Calculations on chalcopyrite magnesium silicon diphosphide (+2% uniaxial strain parallel to [100]) with MS-PBEl yield a calculated band gap of 1.66 eV. Experimentally, unstrained MgSiP2 (chalcopyrite, I-42d) has a band gap of 2.03 eV.
With r2SCAN, we obtain for CaGa4 (I4/mmm) (on the lattice of BaGa4) a resistivity times mean free path, ρλ (along c) of 26.67 10⁻¹⁶ Ω m².
With PET-OMat-S (machine-learned potential), we obtain for InGa2Se2 (R3m) a volume of 24.1 Å³ per atom.
With PBEsol, we obtain for Be2Mg2STe3 (P-4m2) a calculated smallest direct gap of 1.711 eV.